DFT results

## AlN (aluminum nitride), Mn-for-Al substitution (MnAl), charge +2, spin 1, about C3v symmetry, nucleus: Mn with 4 N at 1.80 to 1.81 Å, part of the defect and with the most spin
PBEsol on HSE06 geometries results
net spin within the atom's Voronoi cell: 1.765 electrons

## quartz (silica) (P3221, No. 154), As–Ga complex (AsSi–GaSi), charge -1, spin 1/2, about C1 symmetry, nucleus: Si with 4 O at 1.60 to 1.63 Å, 2.96 Å from the atom with the most spin
DD-PBE0 on HSE06 geometries results
remark: this charge is never the stable one
net spin within the atom's Voronoi cell: -0.001 electrons

## hafnon (hafnium silicate), Fe-for-Hf substitution (FeHf), charge 0, spin 3, about C1 symmetry, nucleus: O with 1 Si at 1.63 Å, 1 Fe at 1.99 Å and 1 Hf at 2.23 Å, 1.99 Å from the atom with the most spin, mean of 2 alike
r2SCAN on HSE06 geometries results
remark: the ground state is unsure
net spin within the atom's Voronoi cell: 0.105 electrons

## GaP (gallium phosphide), O–Zn complex (OP–ZnGa), charge -1, spin 1/2, about Cs symmetry, nucleus: P with 4 Ga at 2.35 to 2.38 Å, 2.38 Å from the atom with the most spin, mean of 2 alike
PBEsol on HSE06 geometries results
remark: this charge is never the stable one
net spin within the atom's Voronoi cell: 0.054 electrons

## baddeleyite-type hafnium oxide, In–Cu complex (In_Hf–Cu_i), charge +1, spin 1/2, about C1 symmetry, nucleus: Hf with 7 O at 2.05 to 2.22 Å and 1 Cu at 2.58 Å, 2.58 Å from the atom with the most spin
HSE06 hybrid DFT results
net spin within the atom's Voronoi cell: -0.005 electrons
d-orbital spin population in the atom's PAW sphere: -0.004 electrons

## GaN (gallium nitride), W interstitial defect (W_i), charge +1, spin 1/2, about Cs symmetry, nucleus: Ga with 4 N at 1.93 to 1.96 Å, 4.01 Å from the atom with the most spin, mean of 2 alike
r2SCAN on HSE06 geometries results
net spin within the atom's Voronoi cell: 0.002 electrons

## 4H-SiC (P63mc), Ga on Si's site next to a vacancy of C, 4H polytype, charge 0, spin 1/2, on the hexagonal site of Si and the quasi-cubic site of C, about Cs symmetry, nucleus: Si with 4 C at 1.88 to 1.89 Å, 3.03 Å from the atom with the most spin, mean of 2 alike
HSE06 hybrid DFT results
net spin within the atom's Voronoi cell: 0.018 electrons
local s-channel spin population (PAW-sphere projection): 0.003 electrons
spin-up minus spin-down p occupation in the atom's PAW sphere: 0.007 electrons
d-orbital spin population in the atom's PAW sphere: 0.002 electrons

## anatase TiO2 (I41/amd), Ni on Ti's site, charge +1, spin 1/2, about Cs symmetry, nucleus: Ti with 6 O at 1.93 to 1.98 Å, 5.55 Å from the atom with the most spin
PBEsol on HSE06 geometries results
remark: a lower, rearranged state exists
net spin within the atom's Voronoi cell: -0.003 electrons

## Si (silicon), Te–O complex (Te_Si–O_i), charge +1, spin 1/2, about Cs symmetry, nucleus: Si with 3 Si at 2.32 to 2.35 Å and 1 Te at 2.68 Å, with the most spin, mean of 2 alike
HSE06 hybrid DFT results
remark: probably depends on the cell's size
net spin within the atom's Voronoi cell: 0.122 electrons
local s-channel spin population (PAW-sphere projection): 0.004 electrons
spin-up minus spin-down p occupation in the atom's PAW sphere: 0.042 electrons

## α-alumina, Mg–Zr complex (MgAl–ZrAl), charge -1, spin 1/2, about C1 symmetry, nucleus: Zr with 6 O at 1.97 to 2.21 Å, part of the defect and with the most spin
HSE06 hybrid DFT results
net spin within the atom's Voronoi cell: 0.702 electrons
local s-channel spin population (PAW-sphere projection): 0.061 electrons
spin-up minus spin-down p occupation in the atom's PAW sphere: -0.002 electrons
d-orbital spin population in the atom's PAW sphere: 0.556 electrons
f-projected spin magnetization within the atom's PAW sphere: 0.001 electrons

## monoclinic zirconia (P21/c, No. 14), Ge–Ti complex (GeZr–TiZr), charge +1, spin 1/2, about C1 symmetry, nucleus: Ti with 7 O at 1.84 to 2.44 Å, part of the defect, 2.02 Å from the atom with the most spin
HSE06 hybrid DFT results
remark: a lower, rearranged state exists
net spin within the atom's Voronoi cell: -0.034 electrons
local s-channel spin population (PAW-sphere projection): -0.002 electrons
spin-up minus spin-down p occupation in the atom's PAW sphere: -0.003 electrons
d-orbital spin population in the atom's PAW sphere: -0.030 electrons

## rutile SnO2 (P42/mnm), Co on Sn's site, charge -1, spin 2, about D2h symmetry, nucleus: Sn with 6 O at 2.06 to 2.07 Å, 5.86 Å from the atom with the most spin, mean of 4 alike
DD-PBE0 on HSE06 geometries results
net spin within the atom's Voronoi cell: 0.000 electrons